Calculated properties

crystal, space group, system, theory, remark, result
"gallium zinc oxide (amorphous, 1 Ga per 1 Zn)", -, "Zn atom (bonded to 4 O; 3.53 Å from the defect) at interstitial H (charge +1; as a hydroxyl; nearest metals Ga at 2.4 Å, Ga at 2.4 Å, Zn at 2.5 Å, Zn at 2.6 Å and Zn at 2.9 Å)", r2SCAN meta-GGA, "not checked against measurements; a learned potential made the glass; without the cell's charged background, about 0.2 eV higher per unit of positive charge; with the core hole its sign may differ", initial-state Zn 1s binding-energy shift (relative to its element's mean in the defect-free film) 0.05 eV; initial-state Zn 1s binding-energy shift (relative to the same atom without the defect) 0.01 eV
the reaction SiH4* → SiH3* + H* on Si-terminated Mo3Si(110) precovered with 7.4 Br per nm², -, 1.35 nm² cell, optB88-vdW//rev-vdW-DF2, the same calculation in rev-vdW-DF2 missed its lab check on clean surfaces' barriers, activation barrier from the adsorbed reactant 0.86 eV; energy of the transition state relative to the gas-phase reactant 0.61 eV
HCOOH* → CHOH* + O* on Cp-precovered Rh(211) (1.7 Cp/nm²), -, supercell area of 1.78 nm², harmonic transition-state theory on r²SCAN+rVV10//rev-vdW-DF2, "the same calculation in rev-vdW-DF2 missed its lab check on clean surfaces' barriers; the barrier may be too high, as the path starts above the reactants' lowest state; the search may have missed a lower arrangement of the layer; the slab's lower magnetic state isn't used", "log10 of the forward rate constant in s⁻¹ (200 °C) 1.1; log10 of the forward rate constant in s⁻¹ (300 °C) 3.0; log10 of the forward rate constant in s⁻¹ (400 °C) 4.3; log10 of the backward rate constant in s⁻¹ (300 °C, per site at unit coverages) 0.6"
amorphous-phase Ga2O3, -, "Ga atom (bonded to 4 O; 3.06 Å from the defect) at interstitial H (charge +1; as a hydroxyl; nearest metals Ga at 2.4 Å, Ga at 2.5 Å, Ga at 2.8 Å, Ga at 3.0 Å and Ga at 3.1 Å)", LAK on r²SCAN geometries, such values missed their lab check; a learned potential made the glass; includes a lasting rearrangement of the glass, quadrupole coupling C_Q of ⁷¹Ga -13.4 MHz
surface reaction Ir(acac)(CO)2* → Ir(CH3C(O)CC(CH3)O)(CO)2* + H* on the Ir(211) surface carrying 2.2 preadsorbed B per square nanometre, -, "1.82 nm² cell, acac: acetylacetonate", harmonic transition-state theory on RPBE//rev-vdW-DF2, "may be too fast, as any rise to the separated fragments isn't counted", log10 of the forward rate constant in s⁻¹ (200 °C) -3.2; log10 of the forward rate constant in s⁻¹ (300 °C) -0.6; log10 of the forward rate constant in s⁻¹ (400 °C) 1.3; log10 of the reaction probability per collision from the gas (300 °C) -3.2
gas-phase dissociation PdCpH⁻ → PdH + Cp⁻, -, -, ωB97M-V//ωB97X-D3(BJ), not checked against measurements, dissociation energy at 0 K 1.70 eV
V2N, P-31m, Os hopping between interstitial positions, PBEsol on r²SCAN geometries, not checked against measurements, migration barrier (within the (001) plane) 2.17 eV; migration barrier (in all three dimensions) 2.95 eV; solution energy at the highest saddle (against bulk Os) 7.79 eV
amorphous In-Ga oxide (In:Ga = 2:1), -, "O atom (neighbours In at 2.04 Å (which has 5 O), In at 2.15 Å (6 O), In at 2.31 Å (6 O)), defect-free, quenched sample 3, 1 eV broadening, energy scale calibrated to ZnO's measured peak", LAK with a full core hole on r²SCAN geometries, such values missed their lab check; a learned potential made the glass, onset of the O K-edge absorption (where the cross-section reaches 0.25 Mb) 530.85 eV; centroid of the O K-edge absorption (over 528 to 548 eV) 538.18 eV; peak energy of the O K-edge absorption (1st of 3 peaks) 532.9 eV; peak energy of the O K-edge absorption (2nd of 3 peaks) 536.5 eV; peak energy of the O K-edge absorption (3rd of 3 peaks) 539.3 eV
interstitial C near the interface of Al2O3 on 4H-SiC(0001), -, "4.0 Å into the amorphous Al2O3 from interface 2, the C face, (000-1), of 4H-SiC against Al2O3, bonded to 1 Al + 2 O at charge +2, bonded to 5 Al at charge -4", TASK, one site in one model; includes a wider rearrangement of the stack; not converged with the cell's size; the same calculation in HSE06 missed its lab check, effective correlation energy U (charge +1) -1.00 eV
zinc-blende GaAs, F-43m, "Mg atom occupying a Ga lattice site neighboring a Si atom occupying a Ga lattice site (Mg(Ga)–Si(Ga)), charge 0, Cs symmetry, local vibrational mode: the 5th highest of 6, mainly a stretch of As-Mg", r2SCAN meta-GGA, -, "share of the mode's kinetic energy (on the defect's Mg) 0.74; share of the mode's kinetic energy (on an As 2.53 Å from the defect's Mg) 0.15; share of the mode's kinetic energy (on an As 2.52 Å from the defect's Mg, the higher in share of 2 such) 0.04; share of the mode's kinetic energy (on an As 2.52 Å from the defect's Mg, the lower in share of 2 such) 0.04; angle of the motion from a ⟨111⟩ direction (for the defect's Mg) 20 degrees"
elementary step *Al(CH3)3 + *RuF5 → *Al(CH3)3F + *RuF4 on the Ru(0001) surface, -, -, harmonic transition-state theory on r²SCAN+rVV10//rev-vdW-DF2, "the same calculation in rev-vdW-DF2 missed its lab check on barriers; a bond is so stretched that an adsorbate may be little more than its pieces; a pose with a barely broken bond is lower; a lower path, on which other bonds change too, may exist; the barrier may be far too high, as the top wasn't joined to the reactant; no saddle, as the path falls straight to the products; further bonds break past the saddle", "log10 of the backward rate constant in s⁻¹ (300 °C, per site at unit coverages) -8.6"
regular Si atom (as a self-trapping site) near the interface of SiO2 on Si(001) (model 4), -, "a-SiO2 side, 1.9 Å from interface 1, site with 4 O nearest neighbors", r2SCAN meta-GGA, one site in one model; shallow levels aren't counted, stable charge across the gap of Si 0.00 e
otherwise H-covered InN(0001), -, "reaction NH3(g) + Cl* → NH2* + HCl(g) (exchange with a surface group; the molecule's H atom bonds to the surface group's Cl atom, and the rest of the molecule stays on the surface) at a surface In atom, H on three top atoms in four, a neighbouring In bears H, 1.30 nm² cell", rev-vdW-DF2//r²SCAN+rVV10, not checked against measurements; a lower path may exist; no saddle was found, activation barrier (from the adsorbed state) 2.37 eV
"shorted Hf0.5Zr0.5O2-based FeCAP (Pca21 phase, (111) orientation) with Pt(111) electrodes", -, "6 cation planes thick, ordered alloy, fcc Pt strained to fit the film, abrupt single-domain model, polarization counted from cubic fluorite, with Al in place of all the outermost cations and 1/2 O removed for each outermost cation at its top interface, polarized toward the top interface", PBEsol with a finer k-mesh on r²SCAN+rVV10 geometries, the same calculation in HSE06 missed its lab check; an electrode reconstructed, electron barrier (interface that the polarization points away from) 2.14 eV; electron barrier (interface that the polarization points toward) 2.57 eV; hole barrier (interface that the polarization points away from) 1.90 eV; hole barrier (interface that the polarization points toward) 1.47 eV
H adatom on Al/Sc-terminated Al3Sc(111) at an initial Sc adatom coverage of 6.9 nm⁻², -, supercell area of 1.16 nm², rev-vdW-DF2, this method missed its lab check on clean surfaces; the program warned about an electronic state, formation energy (against H2(g)) -1.13 eV; change in adsorption energy from the clean surface (positive if weaker) -0.69 eV
hexagonal GaN, -, "Li atom occupying a Ga lattice site neighboring a Mn atom occupying a Ga lattice site (Li(Ga)–Mn(Ga)), charge -2, spin 2, about Cs symmetry, nucleus: Ga with 4 N at 1.89 to 1.96 Å, 3.15 Å from the atom with the most spin, mean of 2 alike", PBEsol on HSE06 geometries, -, quadrupole coupling eQVzz/h of ⁶⁹Ga -14.4 MHz; net spin on the atom (in its Voronoi cell) 0.021 electrons
hexagonal La2O3, P-3m1, "Ti atom occupying a La lattice site (Ti(La)), N↑ − N↓ equivalent to 1 μB at q = +2 and 0 μB at q = +1", HISS, the host itself traps this carrier about as well; this method missed its lab check, transition level above valence band (+2/+1) 1.13 eV; transition level below conduction band (+2/+1) 4.76 eV
SiH3SiH2* on Si-terminated NiSi2(111) precovered by CH2CHCH2* at 5.2 nm⁻², -, supercell area of 1.15 nm², r²SCAN+rVV10//rev-vdW-DF2, "the same calculation in rev-vdW-DF2 missed its lab check on clean surfaces; the surface itself rearranges; the layer rearranges into a higher form than its reference, and a lower one may exist; the layer has a lower arrangement that the search missed; the search may have missed a lower arrangement of the layer", formation energy (against SiH4(g) and H2(g)) 0.05 eV; change in adsorption energy from the clean surface (positive if weaker) 0.85 eV
interstitial hydrogen in amorphous indium magnesium oxide (In:Mg = 5:1), -, site-averaged, HSE06 hybrid DFT, a learned potential made the glass; not checked against measurements; in r2SCAN it would probably ionise first at some sites, "lowest single-hop barrier (charge -1, H moves among the metals) 0.69 eV"
reaction Ni(acac)2* → Ni(CH3C(O)CHC(CH2)O)(acac)* + H* on Ni/Si-terminated NiSi(111) precovered with 3.9 I per nm², -, "1.54 nm² cell, acac: acetylacetonate", harmonic transition-state theory on RPBE//rev-vdW-DF2, "may be too fast, as any rise to the separated fragments isn't counted", "log10 of the reaction probability per collision from the gas (300 °C, if the layer doesn't block it) -35.1"
zircon (ZrSiO4), -, "F atom occupying an O lattice site neighboring a La atom occupying a Zr lattice site (F(O)–La(Zr)), charge -1, spin 1/2, about Cs symmetry, nucleus: O with 1 Si at 1.60 Å and 2 Zr at 2.14 to 2.21 Å, 2.14 Å from the atom with the most spin", r²SCAN on HSE06 geometries, this charge is never the stable one; in a test radical the isotropic part was over 25% off the all-electron value, isotropic ¹⁷O hyperfine coupling a 2.47 MHz; axial ¹⁷O hyperfine coupling b (A∥ = a + 2b) -1.74 MHz
bixbyite In2O3, -, "Ti atom occupying an In lattice site neighboring a Zn atom occupying an In lattice site (Ti(In)–Zn(In)), lowest formation energy configuration for each q", HSE06 hybrid DFT, not checked against measurements, change in formation energy at a hydrostatic volume change of -1.5% (charge 0) -167 meV; change in formation energy at a hydrostatic volume change of +1.5% (charge 0) 152 meV; change in formation energy at -2% biaxial strain in the (001) plane in the most favourable orientation (charge 0) -251 meV; change in formation energy at +2% biaxial strain in the (001) plane in the most favourable orientation (charge 0) 165 meV; change in formation energy at -1% strain under uniaxial stress along [110] in the most favourable orientation (charge 0) -68 meV; change in formation energy at +1% strain under uniaxial stress along [110] in the most favourable orientation (charge 0) 13 meV
low-density non-crystalline InGaZnO4 (mass density 4.75 g/cm³), -, "In atom (with a share of the trapped electrons; neighbours O at 2.14, 2.22 and 2.27 Å; nearest metal Ga at 3.00 Å; 1.71 Å from the defect) at an O vacancy holding one H (charge -1; as H on metal; the missing O was bonded to 2 In, 1 Ga and 1 Zn; nearest metals In at 1.7 Å, Ga at 2.0 Å, In at 2.4 Å, Zn at 2.7 Å and Zn at 3.4 Å)", r2SCAN meta-GGA, "a learned potential made the glass; it may ionize in a larger cell; metals trap two of the electrons, and in HSE06 such forms are almost never as stable as charge +1", gain of s electrons in the atom's sphere (relative to the same atom without the defect) 0.24
surface reaction Al(CH3)3_ads → Al(CH3)2_ads + CH3_ads on Mo(321) with a Br precoverage of 6.3 × 10¹⁴ atoms/cm², -, supercell area of 1.11 nm², RPBE//rev-vdW-DF2, "an adsorbed state may be short-lived; the reactant is unbound in this method, so this means little", activation barrier from the adsorbed reactant 0.06 eV